Calculated properties

Formula  Symmetry  System  Theory  Remark  Result
ordered Mg0.5Zn0.5O  #26  oxygen vacancy (VO), site at 0 0.16 0.62, multiplicity 2, Wyckoff letter a  DD-RSH-CAM  further charges may be stable  transition level (+2/0) above Ev 3.74 eV; transition level (+2/0) below Ec 2.00 eV
monoclinic FeNbO4  P2/c  (011) surface, ending in O over Fe  r2SCAN+U  -  E_surf 1.09 J m⁻²
Ba3V1.5Nb0.5O8  R-3m  random alloy  r2SCAN meta-GGA  -  formation energy per atom -3.15 eV per atom
thortveitite (Sc2Si2O7)  C2/m  Mg on Sc's site  r2SCAN with HSE06 band edges  further charges may be stable  zero-phonon line for electron capture in charge state 0 4.84 eV; Franck–Condon shift for electron capture at charge 0 1.36 eV; mean energy of the phonons coupled to electron capture by a center of charge 0 76 meV; lower-bound Huang-Rhys factor for capture of an electron by the defect with charge 0 18.0; classical nonradiative multiphonon (NMP) barrier for electron capture in charge state 0 2.22 eV; free-to-bound emission peak (radiative electron capture, initial q = 0) 3.48 eV